{"formula": "Cd2InLiS4", "sg": "No. 10", "case": "(001) surface plane, atoms: as cut", "xc": "r2SCAN+rVV10", "depth of the valence band maximum below the vacuum level in semilocal DFT [eV]": 6.45, "electron affinity Eea calculated with a semilocal XC functional [eV]": 4.66}
{"formula": "MgPo (magnesium polonide)", "sg": "No. 216", "case": "(110) surface plane, atoms: as cut", "xc": "r2SCAN+rVV10", "depth of the valence band maximum below the vacuum level in semilocal DFT [eV]": 5.00, "electron affinity Eea calculated with a semilocal XC functional [eV]": 3.27}
{"formula": "B2F12Hg3", "sg": "No. 148", "case": "(0001) surface plane", "xc": "r2SCAN+rVV10", "remark": "about 2.1 eV less on a face of like energy", "depth of the valence band maximum below the vacuum level in semilocal DFT [eV]": 10.85, "electron affinity Eea calculated with a semilocal XC functional [eV]": 8.51}
{"formula": "KLaS2 (potassium lanthanum sulfide)", "sg": "No. 166", "case": "(10-14) surface plane", "xc": "r2SCAN+rVV10", "depth of the valence band maximum below the vacuum level in semilocal DFT [eV]": 5.17, "electron affinity Eea calculated with a semilocal XC functional [eV]": 2.23}